SiH₂ (space group P2₁/m) / r²SCAN+rVV10 / effective mass m_n* for electrons 10° away from the a axis: 0.73 m_e / electron m* (∥ b): 1.8 m_e / electron effective mass at 10° from c*: 2.9 m_e